DFT results

When hole transport in CsSb(PO$_4$)$_2$ [#147] is calculated with r²SCAN + SOC, the maximum power factor divided by relaxation time at 900 K is 17 ×10¹⁰ W/(m K² s). We ran HSE06 + SOC on hole transport in strontium lanthanum tantalum oxide (Sr$_2$LaTaO$_6$) [#14] (remark: The holes are so heavy that they may hop rather than move in bands, which the calculation assumes) and found that its maximum power factor divided by relaxation time at 300 K is 15 ×10¹⁰ W/(m K² s), its maximum power factor divided by relaxation time at 600 K is 18 ×10¹⁰ W/(m K² s) and its maximum power factor divided by relaxation time at 900 K is 20 ×10¹⁰ W/(m K² s).